* Al5BNP3As2 (Pm): HSE06 electron effective mass m* 0.36 m0
* KAg2BiCl6 (R-3, no. 148): PBEsol electron effective mass m* 0.85 m0
* K5AgO2Se (P4/mmm), on the lattice of K5AgO2Po: HISS electron effective mass m* 0.59 m0
* ordered AlSe0.5S0.5, 2D form: PBEsol (remark: doubtful) electron effective mass m* 0.53 m0